compound	system	method	remark	C_Q (e²qQ/h) of ¹⁷O [MHz]	quadrupole asymmetry parameter η
reduced-density amorphous InGaZnO4 (ρ = 4.75 g cm⁻³)	O atom (bonded to 2 Ga and 1 Zn at 1.82 to 2.14 Å), quenched structure 2, no defects	r²SCAN	such values missed their lab check; a learned potential made the glass	-5.43	0.61